Calculated properties

transition-state theory on rev-vdW-DF2//r2SCAN+rVV10 (no better than guessing on published processes) run on bare TiN(100) versus amorphous Si3N4 with 4.3 NH2 and 4.3 NH per nm², initial uptake of (1-ethyl-1,4-cyclohexadiene)(ethylbenzene)ruthenium after the inhibitor butanal (100 Pa; a layer with a one-molecule gap in each cell wherever it stays), precursor at 10 Pa (remark: this method missed its lab check on sticking probabilities; first steps on ideal surfaces, not a film's selectivity; one patch of a glass that a learned potential made; the limits are for a further step that takes 1 s or no time; the slab has a lower form; this approach missed its lab check on selectivity; uptake on Si3N4 is rough; uptake on TiN(100) is rough) finished: lower-bound estimate of the decadic logarithm of the uptake-rate ratio of TiN(100) to Si3N4 at 150 °C = -19.5, lower-bound estimate of the decadic logarithm of the uptake-rate ratio of TiN(100) to Si3N4 at 250 °C = -15.5, lower-bound estimate of the decadic logarithm of the uptake-rate ratio of TiN(100) to Si3N4 at 350 °C = -12.8, upper limit of the base-10 logarithm of the uptake rate on TiN(100) relative to Si3N4 at 150 °C = -13.4, upper limit of the base-10 logarithm of the uptake rate on TiN(100) relative to Si3N4 at 250 °C = -11.3, upper limit of the base-10 logarithm of the uptake rate on TiN(100) relative to Si3N4 at 350 °C = -9.9